Computed values

* HfSnPt2Te8 (space group C2/m): LDA (remark: doubtful: it includes the strain energy of another functional's geometry) ΔHf -0.4 eV/atom
* SmRuGe (space group P4/nmm), on the lattice of SmFeGe: PBEsol calculated bandgap 0.0 eV
* CuNiPt2 (space group P-1): EAM (force field) min. optical phonon freq. at Γ (imag. as negative) 63.83 1/cm
* wurtz-stannite AgCd2GaS4, -4.5% biaxial strain in the (001) plane: r²SCAN effective mass of electrons 0.16 m₀
* Sn2Ge5Se3Te4 (space group Cm), +1% biaxial strain in the (100) plane: HSE06 calculated minimum direct band gap 0.270 eV
* Y4Au4SiGe3 (space group Cm), -2.4% biaxial strain in the (010) plane: r²SCAN a-axis lattice constant 16.41 Å, lattice parameter b 4.477 Å, lattice parameter c 7.415 Å, volumetric mass density 9.490 g/cm3, average nearest-neighbor distance 2.680 Å, distance from silicon to the closest atom in its first coordination shell 2.498 Å
* Co6Sn5Al (space group Cmmm), +3.6% biaxial strain in the (010) plane, other dimensions held: r²SCAN calculated bandgap 0.0 eV
* KCdN3O6 (space group R3): PBEsol calculated bandgap 2.2 eV
* Ba5Sr3Ca2Zn2 (space group I4mm), I4mm order with 47% unlike pairs: rev-vdW-DF2 (remark: doubtful: it includes the strain energy of another functional's geometry) ΔE vs. Imm2 order -5.496 meV per atom
* Li3SbO4 (space group I4/mmm): SevenNet-l3i5 (machine-learned potential) ΔHf -1.8 eV/atom
* C31H27NO (space group P1): rVV10 maximum first-shell bond length around nitrogen 1.478 Å
* TaNbRu2Co2 (space group Imm2): r²SCAN atomic volume 14 Å3/atom
* Ba2MgB2O6 (space group R-3m): WC ΔHf -2.8 eV/atom
* NiAu2CuSn2 (space group Immm): PET-OMat-S (machine-learned potential) Hill shear modulus 26.94 GPa, VRH Young's modulus 73.89 GPa, ν (Hill average) 0.371, longitudinal sound velocity vl (polycrystalline) 3.391 km s⁻¹, isotropic aggregate VS 1.535 km s⁻¹, Debye temperature from elastic constants 195.8 K
* RbLiCuSe2 (space group I-4m2): PBEsol+SOC near-Fermi-level density of states (DOS, window half-width ≈ 0.2 eV) 0.616 states/eV per atom
* Al2TaNbO8 (space group Cm): SevenNet-0+D3(BJ) (machine-learned potential) atomic volume 12 Å3/atom